With r²SCAN+rVV10, we obtain for Hf₂Sn [#194] a width of the hyperbolic range of photon energy of 0.00 eV, a chroma C* of 4, a lightness L* of 77, a redness a* of 1, a yellowness b* of 4 and a least plasma energy over polarisations of 2.10 eV.
With DFT (r2SCAN), we obtain for NaHf₂ZrN₄ [#160] a density of 8.79 g/cm³, an energy above competing phases of 56 meV/atom, a cohesive energy of 6.51 eV/atom and a states at Fermi level of 0.16 per eV per atom.
With DFT (r2SCAN), we obtain for MgCr₂Se₄ (311) [#227] a surface energy of 0.8 J/m².
With a calculation of effective masses (r²SCAN on HSE06's structure, without spin-orbit coupling), we obtain for Hf₃SnO₈ [#1] a density-of-states mass of the electrons of 1.39 mₑ, a density-of-states mass of the holes of 6.17 mₑ, a mean hole mass of 2.97 mₑ, an electrons' least distance to the next band, among the states near their edge of 0.92 eV, an electron mass in the lightest direction of 0.92 mₑ and an electron mass in the heaviest direction of 2.92 mₑ.
With DFT (r2SCAN), we obtain for Ta5Ge3 [I4/mcm] a bulk modulus of 215 GPa.
Calculations on TiW₂ (113) [#69] with DFT (r2SCAN) yield a work function of 4.7 eV.
With r²SCAN with independent particles and HSE06's gap, where absorption reaches 1 per μm, we obtain for PbTi2O6 [Pbcn] (gap: HSE06, wavelength: 589, thickness: 500) (remark: by direct transitions alone, 0.18 eV above the indirect gap) a photon energy at which absorption reaches 1 per μm of 3.60 eV.
With r²SCAN+rVV10, we obtain for MgPdAl [#62] a net magnetic moment of 0.0 μB per atom.
With r²SCAN, from the optical spectrum, we obtain for Y₃MgAl [#102] (wavelength: 555, thickness: 200) a plasma energy of the free electrons of 1.20 eV.
With DFT (r2SCAN), we obtain for YAuO₃ (010) [#57] a surface energy of 1.0 J/m².
With r²SCAN+rVV10 with independent particles and HSE06's gap, at long wavelengths, we obtain for boron subarsenide (B₆As) a long-wave birefringence by independent particles of 0.076 and a long-wave refractive index by independent particles of 2.69.
With r²SCAN+rVV10, we obtain for Bi₃Te₂Se₂ (101̄) [#12] a work function of 4.1 eV.